Calculated properties

T-phase (P42/nmc) HfO2 (101) film with 6 layers of metal ions and vacuum on both sides, indexing cell 3.6 × 3.6 × 5.2 Å, adsorbates: none, defects per 45 Å² cell: 2 Sc_Hf and 1 V_O, dopant location: middle layers by r²SCAN on r²SCAN+rVV10 geometries (remark: not checked against measurements; includes the doped film's leaving its phase) => solution energy (taking up bixbyite Sc2O3 and giving off monoclinic HfO2) -0.311 eV per Sc, magnitude of the change on doping in the vacuum-level step 0.22 eV